Calculated properties

formula	symmetry	system	functional	result
monoclinic C6H8N2O2	P21/c	-1.2% biaxial strain in the (001) plane	r2SCAN+D4	electron effective mass 2.70 m_e
CaScAg2Ge2	P-3m1	-	r²SCAN	formation energy -0.50 eV/atom
rhombohedral Ga4In3P5As2	R3m	+3% biaxial strain in the (0001) plane, other dimensions held	PET-MAD-S 1.6 (machine-learned potential)	energy relative to the unstrained cell 19.93 meV/atom; mean in-plane stress, positive in tension 4.294 GPa
Pb3CdSe4	P4/mmm	-1% biaxial strain in the (100) plane	MACE-MPA-0 (machine-learned potential)	energy relative to the unstrained cell 1.444 meV/atom; mean in-plane stress, positive in tension -0.814 GPa